Computed values

GaAgGeO4 (I-4, tetragonal)
functional: r²SCAN shifted to the HSE06 gap
n_∞: 1.77
high-frequency dielectric constant: 3.12
589 nm refractive index: 1.80
optical anisotropy Δn in the long-wavelength limit: 0.026
optical birefringence at 589 nm: 0.028
ν_d: 30

LiCuF3 (lithium copper fluoride) (Cc, monoclinic)
functional: r2SCAN meta-GGA
hole eff. mass (9° from c): 8.9 m₀
hole effective mass at 9 degrees from the direction perpendicular to the bc plane: 17 m₀
effective mass of holes in the b direction: 20 m₀

Cs2Sr2NpO6 (cesium strontium neptunium oxide) (C2/m, monoclinic)
functional: r2SCAN meta-GGA
average volume per atom: 21 Å^3/atom

PuBr4 (plutonium bromide) (C2/m, monoclinic)
functional: r²SCAN+rVV10
E above hull: 28 meV/atom
cohesive energy (E_coh): 3.48 eV/atom
mass per unit volume: 5.68 g/cm³
DFT+SOC formation energy: -1.568 eV/atom

Ca4In3Ge (calcium indium germanide) (Pmm2, orthorhombic)
functional: r2SCAN meta-GGA
CIE L*: 77
a* (CIELAB colour): 0.00
b*: 6
CIELAB chroma C*: 6

NaEuIrH6 (sodium europium iridium hydride) (F-43m, cubic)
functional: r²SCAN with spin–orbit coupling
magnetization due to electron spin: 0.82 T

BaRu2In9 (P6/mmm)
functional: r2SCAN meta-GGA
product of resistivity and electron mean free path along the least favourable axis: 34.8 ×10⁻¹⁶ Ω m²

rock-salt EuO
functional: r2SCAN meta-GGA
magnetic moment per atom: 3.5 μB per atom
measured: saturation moment per atom 3.4 μB (ground state)

Sr3Sm2PuN6 (C2/m)
functional: r²SCAN shifted to the HSE06 gap
remark: 4f levels left out
computed onset–gap separation (E_onset − E_gap): 0.32 eV
direct-transition absorption onset at α = 10 × 10⁴ cm⁻¹: 1.77 eV
direct absorption coefficient at 589 nm: 5.5 per μm
limiting efficiency of a 0.5-micrometre-thick solar cell based on the direct absorption spectrum: 22.4 %

ordered YMg0.8Zn0.2 (P4/mmm, tetragonal)
functional: r2SCAN meta-GGA
K: 46.7 GPa

intermetallic V6MoFe (P4/mmm, tetragonal)
functional: r2SCAN meta-GGA
closest V–Fe contact distance: 2.56 angstrom
NN V–V separation: 2.56 angstrom
closest V–Mo contact distance: 2.60 angstrom

Sc4Rh2PtSn (R-3m)
functional: r2SCAN meta-GGA
σ_abs/V for a small spherical nanoparticle in water at λ = 400–700 nm: 20 μm²/μm³
σ_abs/V for a small spherical nanoparticle in water at λ = 700–1350 nm: 7.5 μm²/μm³

BaMnTcO6 (barium manganese technetium oxide) (P312, trigonal)
functional: r²SCAN+U
formation energy: -2.1 eV/atom

intermetallic Mg2TiRh4Sn (P4/mmm, tetragonal)
functional: r2SCAN meta-GGA
reflectance at 450 nm: 51 %
reflectance at 550 nm: 54 %
reflectance at 633 nm: 50 %
reflectance at 650 nm: 50 %

RbCuZnF6 (rubidium copper zinc fluoride) (Imma, orthorhombic)
functional: r2SCAN meta-GGA
average volume per atom: 15 Å^3/atom

Tutton salt Cs2Co(SO4)2·6H2O
functional: r²SCAN+U
E above hull: 0.0 meV/atom
mass per unit volume: 2.86 g/cm³

intermetallic CrIrAl2 (Fm-3m, cubic)
functional: r2SCAN meta-GGA
formation energy: -0.7 eV/atom

Cr4P3 (chromium phosphide) (Cmcm, orthorhombic)
functional: r2SCAN meta-GGA
average volume per atom: 14 Å^3/atom

Y3Ir2 (P-3m1)
functional: r2SCAN meta-GGA
bare plasma frequency ω_pl: 4.12 eV
rms band velocity at the Fermi level: 5.25 ×10⁵ m/s
interconnect figure of merit ρλ: 16.2 ×10⁻¹⁶ Ω m²
minimum plasma frequency: 3.63 eV
ħω_p (max): 4.96 eV
ρ_0λ along the best axis: 11.3 ×10⁻¹⁶ Ω m²

intermetallic Ti10AuSn6 (P-31m, trigonal)
functional: r2SCAN meta-GGA
μ_0M_s: 0.19 T
spin polarization P at the Fermi energy: -9 %

La5AuS4 (C2/m)
functional: r²SCAN+rVV10
shear modulus: 34.0 GPa
Young's modulus (Y): 89.3 GPa
Poisson coefficient: 0.31
mass per unit volume: 6.46 g/cm³
K: 78.9 GPa
universal anisotropy index A^U: 1.1

intermetallic Zr4RuCu (Cmmm, orthorhombic)
functional: r2SCAN meta-GGA
shear modulus: 55.4 GPa
Young's modulus (Y): 146 GPa
Poisson coefficient: 0.31
mass per unit volume: 7.64 g/cm³
K: 131 GPa
universal anisotropy index A^U: 0.13

CuLuSrSeS2 (Cmcm, orthorhombic)
functional: r2SCAN meta-GGA
strontium electric field gradient (V_zz): 2.59 ×10²¹ V/m²
electric field gradient asymmetry η at the strontium nucleus: 0.71
Sr quadrupolar coupling magnitude: 19.1 MHz
highest ν_NQR(Sr): 3.05 MHz
lutetium electric field gradient (V_zz): 5.06 ×10²¹ V/m²
electric field gradient asymmetry η at the lutetium nucleus: 0.89

intermetallic Ca2RhPt3Al4 (P-4m2, tetragonal)
functional: r2SCAN meta-GGA
imaginary part of the interband dielectric function at 0.5 eV: 73
imaginary part of the interband dielectric function at 0.75 eV: 66
imaginary part of the interband dielectric function at 1 eV: 42
imaginary part of the interband dielectric function at 1.25 eV: 31
imaginary part of the interband dielectric function at 1.5 eV: 28
imaginary part of the interband dielectric function at 2 eV: 14